DFT results

[AM05] Ti2AlC MAX phase (P63/mmc), Al-site Pb (PbAl), 25% Pb-doped: near-Fermi-level density of states (DOS, window half-width ≈ 0.4 eV) = 0.394 states/eV per atom
[GGA-PBEsol] Sr3RuC4(010) slab (C2/m), 9.4 Å thick film: near-Fermi-level density of states (DOS, window half-width ≈ 0.2 eV) = 0.658 states/eV per atom
[HISS] CdHg2Zn2Se5 (Imm2), (100) surface, 6.2 Å film: calculated min. direct gap = 1.976 eV
[vdW-DF-cx] PdAl (P213): near-Fermi-level density of states (DOS, window half-width ≈ 0.4 eV) = 0.274 states/eV per atom
[rVV10] Bi2In2Te3S3 (Pm): enthalpy of mixing ΔH_mix from the R3m end members BiInS3 and BiInTe3 = 36.05 meV/atom
[r²SCAN+SOC] WCo2Al (P4/mmm), Mo substituting for W, 1 in 8: near-Fermi-level density of states (DOS, window half-width ≈ 0.4 eV) = 0.486 states/eV per atom
[DSH] t-zirconia, Zr-site Pb (PbZr), 1-in-8 replacement: calculated width of the largest electronic gap close to EF = 5.113 eV, calculated ε(lowest unoccupied) − ε(highest occupied) = 5.113 eV; vs measured: undoped ZrO2 (tetragonal, P42/nmc): band gap 5.8 eV
[optPBE-vdW] Al3N2As (I-4m2), As-site Se (SeAs), with 11.1% selenium and -0.75% equibiaxial strain parallel to (001) in the ordered crystal's frame: near-Fermi-level density of states (DOS, window half-width ≈ 0.4 eV) = 0.126 states/eV per atom